1. KAsOF4 (#14), holes: r2SCAN + spin-orbit coupling (remark: The holes are so heavy that they may hop rather than move in bands, which the calculation assumes) Seebeck coefficient at 900 K (doping 1e+18 per cm³) 826 μV/K, Seebeck coefficient at 900 K (doping 1e+19 per cm³) 627 μV/K, Seebeck coefficient at 900 K (doping 1e+20 per cm³) 429 μV/K, Seebeck coefficient at 900 K (doping 1e+21 per cm³) 229 μV/K